First-principles data

## CdZn2HgS3Se (space group P1)
DFT (PBEsol) results
conduction-band effective mass: 0.09 m0

## CuHfNS (space group R-3m)
r²SCAN+D3(BJ)-ATM results
conduction-band effective mass: 0.80 m0

## RaBe2P2 (space group I4/mmm)
DFT (r2SCAN) results
conduction-band effective mass: 0.36 m0

## Ag2GaBO4 (space group I-4)
DFT (PBEsol) results
conduction-band effective mass: 0.27 m0

## YGaI4 (yttrium gallium iodide) (space group C2/m)
TASK results
remark: doubtful
conduction-band effective mass: 1.25 m0

## InGaAl3Sb5 (indium gallium aluminum antimonide) (space group Cm)
DFT (PBEsol) results
remark: doubtful
conduction-band effective mass: 0.05 m0

## In2Ga2BAs5 (space group Cm)
r²SCAN+SOC results
conduction-band effective mass: 0.24 m0

## WMo2S6 (space group Cm), sheet, 1 layer
HSE06+D3(BJ) results
conduction-band effective mass: 0.35 m0